Q: What does r2SCAN give for MgHg3ZnTe5 (R3m) (at 3 GPa)?
A: The theoretical E_gap is 0.4 eV.